{"compound": "Heusler AlPd2Zr", "system": "+2% biaxial strain in the (001) plane", "method": "HSE06", "remark": "without LO-TO splitting", "highest Γ-point phonon frequency [cm⁻¹]": 259}
{"compound": "Ti5Ru", "space_group": "Cmmm", "system": "+1% uniaxial strain along [100]", "method": "r2SCAN", "remark": "without LO-TO splitting", "highest Γ-point phonon frequency [cm⁻¹]": 256}
{"compound": "PtSe", "space_group": "R3m", "system": "+3% biaxial strain in the (0001) plane", "method": "PET-OMAD-S (machine-learned potential)", "remark": "without LO-TO splitting", "highest Γ-point phonon frequency [cm⁻¹]": 209}
{"compound": "AlBN2", "space_group": "R3m, #160", "system": "at 3 GPa", "method": "PBEsol", "remark": "without LO-TO splitting", "highest Γ-point phonon frequency [cm⁻¹]": 1034}